DFT results

- Fe2Ir3Zn (space group P4/mmm): DFT (r2SCAN) field gradient Vzz (Fe) 0.81 ×10²¹ V/m², field gradient's asymmetry (Fe) 0.00, field gradient Vzz (Zn) -0.59 ×10²¹ V/m², field gradient's asymmetry (Zn) 0.00, quadrupole coupling size (Zn) 1.73 MHz, highest NQR line (Zn) 0.519 MHz
- BaSrMg10 (space group Pmmm, no. 47): DFT (r2SCAN) field gradient Vzz (Ba) -0.76 ×10²¹ V/m², field gradient's asymmetry (Ba) 0.40, quadrupole coupling size (Ba) 4.34 MHz, highest NQR line (Ba) 2.23 MHz, field gradient Vzz (Sr) 0.88 ×10²¹ V/m², field gradient's asymmetry (Sr) 0.05
- BaAg2SnTeS3 (space group P1, no. 1): r²SCAN+rVV10 field gradient Vzz (Te) 39.6 ×10²¹ V/m², field gradient's asymmetry (Te) 0.79
- Ti2Rh2In3 (space group R-3m, no. 166): DFT (r2SCAN) field gradient Vzz (Ti) 3.75 ×10²¹ V/m², field gradient's asymmetry (Ti) 0.00, quadrupole coupling size (Ti) 22.4 MHz, highest NQR line (Ti) 4.80 MHz, field gradient Vzz (Rh) -0.52 ×10²¹ V/m², field gradient's asymmetry (Rh) 0.00
- CsAgP2O6 (space group P21/c): DFT (r2SCAN) field gradient Vzz (Cs) -4.59 ×10²¹ V/m², field gradient's asymmetry (Cs) 0.89, quadrupole coupling size (Cs) 0.381 MHz, highest NQR line (Cs) 0.075 MHz, field gradient Vzz (Ag) -7.44 ×10²¹ V/m², field gradient's asymmetry (Ag) 0.52
- CoH2Br2 (space group C2/m, no. 12): r²SCAN+U+rVV10 field gradient Vzz (Co) 8.65 ×10²¹ V/m², field gradient's asymmetry (Co) 0.01, quadrupole coupling size (Co) 87.8 MHz, highest NQR line (Co) 18.8 MHz, field gradient Vzz (H) 3.25 ×10²¹ V/m², field gradient's asymmetry (H) 0.00
- C10H7BrClNO (space group P-1, no. 2): r²SCAN+rVV10 field gradient Vzz (Cl) 34.5 ×10²¹ V/m², field gradient's asymmetry (Cl) 0.14, quadrupole coupling size (Cl) 68.2 MHz, highest NQR line (Cl) 34.2 MHz
- LiAgGaBr5 (space group C2/c, no. 15): r²SCAN+rVV10 field gradient Vzz (Ga) 1.50 ×10²¹ V/m², field gradient's asymmetry (Ga) 0.74, quadrupole coupling size (Ga) 6.21 MHz, highest NQR line (Ga) 3.38 MHz
- Mg3RhZn (space group Pmmn, no. 59): DFT (r2SCAN) field gradient Vzz (Rh) -5.79 ×10²¹ V/m², field gradient's asymmetry (Rh) 0.27, field gradient Vzz (Zn) -8.74 ×10²¹ V/m², field gradient's asymmetry (Zn) 0.41, quadrupole coupling size (Zn) 25.8 MHz, highest NQR line (Zn) 7.49 MHz
- C17H14ClN3O4 (space group C2/c, no. 15): r²SCAN+rVV10 field gradient Vzz (Cl) -0.157 ×10²¹ V/m², field gradient's asymmetry (Cl) 0.81, quadrupole coupling size (Cl) 0.310 MHz, highest NQR line (Cl) 0.171 MHz
- YBiTe (space group I4/mmm, no. 139): r²SCAN+rVV10 field gradient Vzz (Y) -0.53 ×10²¹ V/m², field gradient's asymmetry (Y) 0.00, field gradient Vzz (Bi) -87.6 ×10²¹ V/m², field gradient's asymmetry (Bi) 0.24, quadrupole coupling size (Bi) 894 MHz, highest NQR line (Bi) 148 MHz
- Fr2Ga2As2O (space group C2/m, no. 12): r²SCAN+rVV10 field gradient Vzz (As) -9.30 ×10²¹ V/m², field gradient's asymmetry (As) 0.44, quadrupole coupling size (As) 69.9 MHz, highest NQR line (As) 36.1 MHz, field gradient Vzz (O) 11.1 ×10²¹ V/m², field gradient's asymmetry (O) 0.19
- Ba2InGe3 (space group Cm, no. 8): DFT (r2SCAN) field gradient Vzz (In) 0.67 ×10²¹ V/m², field gradient's asymmetry (In) 0.17, quadrupole coupling size (In) 12.5 MHz, highest NQR line (In) 2.08 MHz
- CsYMnTe3 (space group Cmcm, no. 63): r²SCAN+rVV10 field gradient Vzz (Mn) -2.39 ×10²¹ V/m², field gradient's asymmetry (Mn) 0.15, quadrupole coupling size (Mn) 19.0 MHz, highest NQR line (Mn) 5.69 MHz
- VMo2S4 (space group C2/m, no. 12): DFT (r2SCAN) field gradient Vzz (V) -1.44 ×10²¹ V/m², field gradient's asymmetry (V) 0.21, quadrupole coupling size (V) 1.82 MHz, highest NQR line (V) 0.388 MHz, field gradient Vzz (Mo) 3.67 ×10²¹ V/m², field gradient's asymmetry (Mo) 0.24
- Na3Bi2UTe6 (space group C2/m, no. 12): r²SCAN+rVV10 field gradient Vzz (Bi) -6.88 ×10²¹ V/m², field gradient's asymmetry (Bi) 0.07, quadrupole coupling size (Bi) 70.2 MHz, highest NQR line (Bi) 11.7 MHz
- V2B (space group I4/mcm, no. 140): DFT (r2SCAN) field gradient Vzz (V) 2.28 ×10²¹ V/m², field gradient's asymmetry (V) 0.36, quadrupole coupling size (V) 2.86 MHz, highest NQR line (V) 0.606 MHz, field gradient Vzz (B) 1.26 ×10²¹ V/m², field gradient's asymmetry (B) 0.00
- Ba5SrPt3 (space group P2/m, no. 10): DFT (r2SCAN) field gradient Vzz (Sr) 5.07 ×10²¹ V/m², field gradient's asymmetry (Sr) 0.64, quadrupole coupling size (Sr) 37.4 MHz, highest NQR line (Sr) 6.02 MHz
- ZrRhAuZn (space group I-4m2, no. 119): DFT (r2SCAN) field gradient Vzz (Zn) 0.60 ×10²¹ V/m², field gradient's asymmetry (Zn) 0.00, quadrupole coupling size (Zn) 1.78 MHz, highest NQR line (Zn) 0.535 MHz
- Y6P5Br (space group C2/m, no. 12): DFT (r2SCAN) field gradient Vzz (Br) -0.79 ×10²¹ V/m², field gradient's asymmetry (Br) 0.55, quadrupole coupling size (Br) 5.87 MHz, highest NQR line (Br) 3.08 MHz
- KAsH (space group C2/m, no. 12): DFT (r2SCAN) field gradient Vzz (K) 1.64 ×10²¹ V/m², field gradient's asymmetry (K) 0.13, quadrupole coupling size (K) 2.39 MHz, highest NQR line (K) 1.20 MHz, field gradient Vzz (As) -36.2 ×10²¹ V/m², field gradient's asymmetry (As) 0.36
- Mo2Ga3Al4 (space group C2/m, no. 12): DFT (r2SCAN) field gradient Vzz (Mo) -11.4 ×10²¹ V/m², field gradient's asymmetry (Mo) 0.41, quadrupole coupling size (Mo) 6.06 MHz, highest NQR line (Mo) 1.76 MHz
- Na3Li2I3Br2 (space group I4/mmm): r²SCAN+rVV10 field gradient Vzz (Li) 0.069 ×10²¹ V/m², field gradient's asymmetry (Li) 0.00, quadrupole coupling size (Li) 0.067 MHz, highest NQR line (Li) 0.034 MHz, field gradient Vzz (Br) -2.81 ×10²¹ V/m², field gradient's asymmetry (Br) 0.00
- Zr2CP (space group R-3m): DFT (r2SCAN) field gradient Vzz (Zr) 1.00 ×10²¹ V/m², field gradient's asymmetry (Zr) 0.00, quadrupole coupling size (Zr) 4.27 MHz, highest NQR line (Zr) 1.28 MHz, field gradient Vzz (C) 0.03 ×10²¹ V/m², field gradient Vzz (P) -0.73 ×10²¹ V/m²
- YAgOTe (space group P4/nmm, no. 129): DFT (r2SCAN) field gradient Vzz (Ag) -1.40 ×10²¹ V/m², field gradient's asymmetry (Ag) 0.00, field gradient Vzz (Y) 9.46 ×10²¹ V/m², field gradient's asymmetry (Y) 0.00, field gradient Vzz (O) 0.055 ×10²¹ V/m², field gradient's asymmetry (O) 0.00
- Rb3La3NpS8 (space group R-3m, no. 166): r²SCAN+rVV10 field gradient Vzz (Rb) -4.88 ×10²¹ V/m², field gradient's asymmetry (Rb) 0.20, quadrupole coupling size (Rb) 15.8 MHz, highest NQR line (Rb) 7.93 MHz, field gradient Vzz (La) 8.12 ×10²¹ V/m², field gradient's asymmetry (La) 0.21
- Y2Ag2Te3S (space group Cm, no. 8): r²SCAN+rVV10 field gradient Vzz (Ag) 5.11 ×10²¹ V/m², field gradient's asymmetry (Ag) 0.27, field gradient Vzz (S) 4.62 ×10²¹ V/m², field gradient's asymmetry (S) 0.37, quadrupole coupling size (S) 7.76 MHz, highest NQR line (S) 3.97 MHz
- Ba3GaSe4Cl (space group Pnma, no. 62): r²SCAN+rVV10 field gradient Vzz (Ga) -2.21 ×10²¹ V/m², field gradient's asymmetry (Ga) 0.42, quadrupole coupling size (Ga) 9.12 MHz, highest NQR line (Ga) 4.69 MHz, field gradient Vzz (Cl) -2.46 ×10²¹ V/m², field gradient's asymmetry (Cl) 0.85
- Y2MgIn (space group P4/mmm): DFT (r2SCAN) field gradient Vzz (In) 2.31 ×10²¹ V/m², field gradient's asymmetry (In) 0.00, quadrupole coupling size (In) 43.2 MHz, highest NQR line (In) 7.20 MHz
- Y12Co6Pb (space group Im-3, no. 204): DFT (r2SCAN) field gradient Vzz (Y) -4.66 ×10²¹ V/m², field gradient's asymmetry (Y) 0.25, field gradient Vzz (Co) 6.21 ×10²¹ V/m², field gradient's asymmetry (Co) 0.85, quadrupole coupling size (Co) 63.1 MHz, highest NQR line (Co) 12.5 MHz
- K2MoF5 (space group C2/c, no. 15): r²SCAN+U field gradient Vzz (K) 1.80 ×10²¹ V/m², field gradient's asymmetry (K) 0.27, quadrupole coupling size (K) 2.63 MHz, highest NQR line (K) 1.33 MHz, field gradient Vzz (Mo) 8.91 ×10²¹ V/m², field gradient's asymmetry (Mo) 0.28
- Na2TlScBr6 (space group R3): r²SCAN+rVV10 field gradient Vzz (Tl) 4.16 ×10²¹ V/m², field gradient's asymmetry (Tl) 0.00, field gradient Vzz (Sc) -0.17 ×10²¹ V/m², field gradient's asymmetry (Sc) 0.00, quadrupole coupling size (Sc) 0.905 MHz, highest NQR line (Sc) 0.194 MHz